First-principles data

the reaction Ru(EtCp)(dmpd)* → Ru(CH3C(CH)CHC(CH2)CH3)(EtCp)* + H* on Ru(10-15), dmpd: 2,4-dimethylpentadienyl / rev-vdW-DF2 / C-H separation at the saddle point for the dissociating bond: 1.53 Å / transition-state imaginary-mode wavenumber with immobile slab atoms, sign dropped: 871 cm-1 / net charge on the adsorbate at the saddle point (Bader partitioning): -0.28 e / ZPE correction to Ea,fwd: -0.11 eV
the reaction CH3NC(CH3)NCH* → CH3NC(CH3)NC* + H* on Co/Si-terminated CoSi(100) / rev-vdW-DF2 (remark: the saddle has no imaginary mode on a rigid slab; a much lower path may exist) / C-H separation at the saddle point for the dissociating bond: 1.33 Å / net charge on the adsorbate at the saddle point (Bader partitioning): -0.88 e / ZPE correction to Ea,fwd: -0.11 eV
surface dissociation step CH3NH* + * → CH2NH* + H* on Al/Ir-terminated IrAl(110) / rev-vdW-DF2 / C-H separation at the saddle point for the dissociating bond: 1.46 Å / transition-state imaginary-mode wavenumber with immobile slab atoms, sign dropped: 768 cm-1 / net charge on the adsorbate at the saddle point (Bader partitioning): -0.62 e / ZPE correction to Ea,fwd: -0.14 eV
cyclo[CCHCH(O)CH2CH2CH]_ad + O_ad → cyclo[CCCH2CH2CH(O)CH]_ad + OH_ad on the (110) surface of W / rev-vdW-DF2 / C-H separation at the saddle point for the dissociating bond: 1.59 Å / forming H-O bond distance at the TS: 1.27 Å / transition-state imaginary-mode wavenumber with immobile slab atoms, sign dropped: 1479 cm-1 / net charge on the adsorbate at the saddle point (Bader partitioning): -2.72 e / ZPE correction to Ea,fwd: -0.13 eV
the reaction CH3CHNCH3* → CH3CNCH3* + H* on Si-terminated MnP-type RhSi(011) (axes b < a < c) / rev-vdW-DF2 / C-H separation at the saddle point for the dissociating bond: 1.45 Å / transition-state imaginary-mode wavenumber with immobile slab atoms, sign dropped: 849 cm-1 / net charge on the adsorbate at the saddle point (Bader partitioning): -0.96 e / ZPE correction to Ea,fwd: -0.14 eV
H-transfer step from adsorbed CH3CHCHCH2 to the Ir(111) surface, CH3CHCHCH2* → CH2CHCHCH2* + H* / rev-vdW-DF2 / C-H separation at the saddle point for the dissociating bond: 1.49 Å / transition-state imaginary-mode wavenumber with immobile slab atoms, sign dropped: 737 cm-1 / net charge on the adsorbate at the saddle point (Bader partitioning): -0.11 e / ZPE correction to Ea,fwd: -0.15 eV
reaction MoHCp(CO)3* + O* → MoH(cyclo[CCHCHCHCH])(CO)3* + OH* on Mo(110) / rev-vdW-DF2 (remark: a much lower path may exist) / C-H separation at the saddle point for the dissociating bond: 1.48 Å / forming H-O bond distance at the TS: 1.28 Å / transition-state imaginary-mode wavenumber with immobile slab atoms, sign dropped: 1484 cm-1 / net charge on the adsorbate at the saddle point (Bader partitioning): -3.05 e / ZPE correction to Ea,fwd: -0.18 eV
reaction Ti(CH3CH(CH3)O)4* → Ti(CH3CH(CH3)O)3(CH3C(CH3)O)* + H* on Al-terminated Al3Ti(110) / rev-vdW-DF2 / C-H separation at the saddle point for the dissociating bond: 1.71 Å / transition-state imaginary-mode wavenumber with immobile slab atoms, sign dropped: 1182 cm-1 / net charge on the adsorbate at the saddle point (Bader partitioning): -2.64 e / ZPE correction to Ea,fwd: -0.21 eV
H-transfer step from adsorbed CHCHC to the Rh(111) surface, CHCHC* → CCHC* + H* / rev-vdW-DF2 / C-H separation at the saddle point for the dissociating bond: 1.63 Å / transition-state imaginary-mode wavenumber with immobile slab atoms, sign dropped: 824 cm-1 / net charge on the adsorbate at the saddle point (Bader partitioning): -0.56 e / ZPE correction to Ea,fwd: -0.15 eV
surface dissociation step CH3CCHCCH2* + * → CH3CCHCCH* + H* on Al/Co-terminated CoAl(110) / rev-vdW-DF2 / C-H separation at the saddle point for the dissociating bond: 1.53 Å / transition-state imaginary-mode wavenumber with immobile slab atoms, sign dropped: 744 cm-1 / net charge on the adsorbate at the saddle point (Bader partitioning): -1.46 e / ZPE correction to Ea,fwd: -0.14 eV
the reaction cyclo[CH2CH2CH2CH2CH2CH2]* → cyclo[CH2CH2CH2CH2CH2CH]* + H* on Si-terminated tetragonal WSi2(112) / rev-vdW-DF2 / C-H separation at the saddle point for the dissociating bond: 1.56 Å / transition-state imaginary-mode wavenumber with immobile slab atoms, sign dropped: 1241 cm-1 / net charge on the adsorbate at the saddle point (Bader partitioning): -0.43 e / ZPE correction to Ea,fwd: -0.16 eV
CH3NH* dissociation to CH2NH* + H* over ε-TaN(10-11) with N termination / rev-vdW-DF2 / C-H separation at the saddle point for the dissociating bond: 1.57 Å / transition-state imaginary-mode wavenumber with immobile slab atoms, sign dropped: 900 cm-1 / net charge on the adsorbate at the saddle point (Bader partitioning): -0.81 e / ZPE correction to Ea,fwd: -0.14 eV
CH3CHCH2(ads) → CH2CHCH2(ads) + H(ads) on Al-terminated θ-phase CuAl2(001) / rev-vdW-DF2 / C-H separation at the saddle point for the dissociating bond: 1.71 Å / transition-state imaginary-mode wavenumber with immobile slab atoms, sign dropped: 682 cm-1 / net charge on the adsorbate at the saddle point (Bader partitioning): -1.44 e / ZPE correction to Ea,fwd: -0.18 eV
cyclo[C(CHCH3)CHCHCHCH]_ad + O_ad → cyclo[C(CHCH2)CHCHCHCH]_ad + OH_ad on the (0001) surface of Co / rev-vdW-DF2 / C-H separation at the saddle point for the dissociating bond: 1.50 Å / forming H-O bond distance at the TS: 1.28 Å / transition-state imaginary-mode wavenumber with immobile slab atoms, sign dropped: 1498 cm-1 / net charge on the adsorbate at the saddle point (Bader partitioning): -1.43 e / ZPE correction to Ea,fwd: -0.19 eV
the reaction CH3C(CH)O* → CH3C(C)O* + H* on Ni(111) / rev-vdW-DF2 / C-H separation at the saddle point for the dissociating bond: 1.78 Å / transition-state imaginary-mode wavenumber with immobile slab atoms, sign dropped: 679 cm-1 / net charge on the adsorbate at the saddle point (Bader partitioning): -0.63 e / ZPE correction to Ea,fwd: -0.13 eV
the reaction cyclo[C(CH2CH3)CH2CH2CHCH]* → EtCpH* + H* on Al/Ni-terminated NiAl(110), EtCpH: 1-ethylcyclopentadiene / rev-vdW-DF2 / C-H separation at the saddle point for the dissociating bond: 1.59 Å / transition-state imaginary-mode wavenumber with immobile slab atoms, sign dropped: 485 cm-1 / net charge on the adsorbate at the saddle point (Bader partitioning): 0.01 e / ZPE correction to Ea,fwd: -0.18 eV